According to r2SCAN, As3 O12 Rb3 Y2 (C2/c) has a modulus of rigidity (G) of 37 GPa and a Young modulus of 96 GPa.